Simulation summary

crystal & symmetry & case & functional & formation energy E_f [eV] \\
\hline
CoNi7 & No. 225 & neutral vacant nickel site (next to 2 Co and 10 Ni), 32-atom supercell, Ni-rich conditions & SevenNet-0 (machine-learned potential) & 1.3 \\